bare W(100), one impact of a neutral 15 eV He atom, incident along the normal, on a line that passes 1.86 Å from W at the top and 1.91 Å from W at the top, slab at 0 K, depths below the host's highest atom, negative above it by r2SCAN molecular dynamics (remark: one trajectory, not a mean) => rise in potential energy 253.9 fs into the simulation 10.17 eV